Simulation summary

Q: What does DFT-r2SCAN give for Sr2PbGe3Sb3As (Cm)?
A: The Γ-point frequency of the computational cell's topmost phonon branch is 186.5 1/cm and the energy relative to the composition-weighted average of Sr2Ge4Sb3As and Sr2Pb4Sb3As in their Cm forms is 25.88 meV per atom.

Q: What does DFT-r2SCAN give for Sn2Si3Ge3 (Cm)?
A: The Γ-point frequency of the computational cell's topmost phonon branch is 380.8 1/cm and the energy relative to the composition-weighted average of SnSi3 and SnGe3 in their Imm2 forms is 10.05 meV per atom.

Task: estimate the DFT-HSE06 result for MnFeAuC (P2/m) (remark: doubtful).
Answer: Γ-point frequency of the computational cell's topmost phonon branch 551.3 1/cm

Q: What does DFT-HSE06 give for Ba2ZrSnO6 (Fm-3m)?
A: The Γ-point frequency of the computational cell's topmost phonon branch is 789.8 1/cm.

Q: What does MACE-MPA-0 (machine-learned potential) give for Hg2MnZnS2Se2 (P1) (-1.5% (001) biaxial strain)?
A: The Γ-point frequency of the computational cell's topmost phonon branch is 268.0 1/cm, the elastic strain energy is 2.885 meV per atom and the direction-averaged in-plane stress σip (positive for tension) is -1.212 GPa.

Q: What does DFT-r2SCAN give for Mn3HgTe4 (P1) (+3% [010] uniaxial strain, lateral dimensions fixed)?
A: The Γ-point frequency of the computational cell's topmost phonon branch is 181.4 1/cm, the largest on-site spin moment is 4.535 μB, the elastic strain energy is 6.076 meV per atom and the stress along the uniaxial loading direction (positive for tension) is 1.978 GPa.

Q: What does DFT-PBEsol give for antifluorite disodium telluride?
A: The Γ-point frequency of the computational cell's topmost phonon branch is 203.6 1/cm.

Task: estimate the DFT-HSE06 result for Ag2Ga2SSe3 (C2).
Answer: Γ-point frequency of the computational cell's topmost phonon branch 340.0 1/cm

Q: What does DFT-r2SCAN give for CdZnTe2 (Cm)?
A: The Γ-point frequency of the computational cell's topmost phonon branch is 174.2 1/cm.

Q: What does DFT-PBEsol give for In2AlGaSe4 (C2)?
A: The Γ-point frequency of the computational cell's topmost phonon branch is 366.2 1/cm.

Q: What does DFT-HSE06 give for Ba4CaBi2O2 (P4/mmm)?
A: The Γ-point frequency of the computational cell's topmost phonon branch is 412.1 1/cm and the energy relative to the composition-weighted average of Ba5Bi2O2 and Ca5Bi2O2 in their P4/mmm forms is -15.93 meV per atom.

Q: What does DFT-PBEsol give for Zn2SnGeP4 (I-4)?
A: The Γ-point frequency of the computational cell's topmost phonon branch is 367.4 1/cm.

Q: What does DFT-PBEsol give for RbKIn2PbSn (Imm2)?
A: The Γ-point frequency of the computational cell's topmost phonon branch is 136.1 1/cm and the energy relative to the composition-weighted average of Rb2In2PbSn and K2In2PbSn in their P4mm forms is 1.321 meV per atom.

Q: What does DFT-r2SCAN give for Nb2CoIr3 (C2/m) (remark: doubtful)?
A: The Γ-point frequency of the computational cell's topmost phonon branch is 345.0 1/cm.

Task: estimate the SevenNet-0+D3(BJ) (machine-learned potential) result for manganese monotelluride (MnTe) (Cmc21) (-1.2% (100) biaxial strain).
Answer: Γ-point frequency of the computational cell's topmost phonon branch 184.6 1/cm

Task: estimate the DFT-r2SCAN result for AgSn2 (I4/mcm) (remark: doubtful: the k-mesh, or the interpolation on it, may be too coarse).
Answer: Γ-point frequency of the computational cell's topmost phonon branch 154.2 1/cm

Task: estimate the rVV10 result for Bi3SbSe4Te2 (Cm).
Answer: Γ-point frequency of the computational cell's topmost phonon branch 162.1 1/cm and energy relative to the composition-weighted average of Sb2Se2Te and Bi2Se2Te in their R3m forms 5.682 meV per atom

Task: estimate the EAM (force field) result for TaMo3 (Immm).
Answer: Γ-point frequency of the computational cell's topmost phonon branch 260.2 1/cm

Q: What does DFT-r2SCAN give for Pb2Sn2Se2TeS (Cm)?
A: The Γ-point frequency of the computational cell's topmost phonon branch is 179.9 1/cm and the energy relative to the composition-weighted average of PbSnSeTe and PbSnSeS in their C2/m forms is 3.734 meV per atom.

Task: estimate the EAM (force field) result for TaMo5 (P-1).
Answer: Γ-point frequency of the computational cell's topmost phonon branch 271.4 1/cm

Task: estimate the DFT-r2SCAN result for GaB7N8 (P3m1).
Answer: Γ-point frequency of the computational cell's topmost phonon branch 1121 1/cm and energy relative to the composition-weighted average of GaN and BN in their P63mc forms 186.5 meV per atom

Q: What does DFT-r2SCAN give for rubidium iodate (RbIO3) (R3m) (lattice parameters set to KIO3 values)?
A: The Γ-point frequency of the computational cell's topmost phonon branch is 797.0 1/cm.

Task: estimate the DFT-r2SCAN result for tetragonal barium tungsten oxide.
Answer: Γ-point frequency of the computational cell's topmost phonon branch 937.7 1/cm

Q: What does HSE06+D3 give for BeZnI2Br2 (C2)?
A: The Γ-point frequency of the computational cell's topmost phonon branch is 494.4 1/cm and the energy relative to the composition-weighted average of BeZnI4 and BeZnBr4 in their I222 forms is 3.229 meV per atom.